crystal & symmetry & system & functional & remark & result & experiment \\
\hline
CoNdSrO4 & I4mm & - & r2SCAN & - & atomic volume 12.4 Å³/atom & - \\
Na3La9O27B8 & P-62m & - & r2SCAN & - & net spin moment 0.00 Bohr magnetons per atom & - \\
Sc3Pa5 & P4/mmm & (104) face & r2SCAN & - & work function Φ 3.45 eV & - \\
Cu4GaAl3(SO4)8 & C2/m & - & r2SCANh & - & calculated energy band gap 4.01 eV & - \\
NbHfC & Pmn21 & - & the RPA on formation and cohesion (on r2SCAN's orbitals) & - & formation energy in the random phase approximation -0.61 eV per atom; cohesive energy E_coh from ACFDT-RPA 7.41 eV per atom & - \\
AlFeMn & P4/nmm & - & r2SCAN & - & modulus of elasticity in shear 57 GPa; Young's modulus 144 GPa & - \\
BaGeTeO6 & P312 & - & r2SCAN+rVV10 & - & modulus of elasticity in shear 51 GPa; Young's modulus 131 GPa & - \\
Mo2Sc5 & C2/m & - & r2SCAN & - & B0 83 GPa & - \\
GaFeMn & Pnma & (210) face & RPBE & - & energy of nitrogen adsorption with the revised Perdew–Burke–Ernzerhof (RPBE) functional -0.75 eV & - \\
Fe4Ba4O11 & P1 & V_Fe^0 defect & r2SCAN & - & vacancy-induced change in total magnetic moment 2 μB & - \\
GaZnPS & R3m & Ge_P defect & r2SCAN, against HSE06's band edges & - & acceptor energy level EA measured from the top of the valence band 0.70 eV; trap depth of the deepest defect level, relative to the nearest band edge 0.70 eV & - \\
CuAu-ordered GaAlAs2 & P-4m2 & (210) surface & r2SCAN+rVV10 & - & E_surf 1.13 J/m^2 & - \\
Ga4NiTb & Cmcm & - & r2SCAN & 4f levels left out & calculated energy band gap 0.00 eV & - \\
1T-HfSe2 & - & - & r2SCAN+rVV10 & - & ρ 7.38 g/cm3; formation energy with respect to competing phases -212 meV per atom; E_coh 5.58 eV per atom & density 7.46 g/cm³ \\
NiTbGe2 & Cmcm & (111) face, nonmagnetic calculation & r2SCAN & - & work function Φ 4.21 eV & - \\
Ca2SbH & P4/nmm & - & G0W0 from r2SCAN & - & calculated QP gap at the G0W0 level 1.52 eV & - \\